At the r2SCAN+D3(BJ)-ATM level, the (110) surface plane of HfV₂P [Cmcm] (t_film = 12.6 Å) shows an average DOS within approximately ±0.2 eV of the Fermi level of 0.633 states/eV per atom. According to r2SCAN meta-GGA, SrAl [R-3m] has an average DOS within approximately ±0.2 eV of the Fermi level of 0.504 states/eV per atom and an average Fermi velocity of 3.389 10⁵ m/s.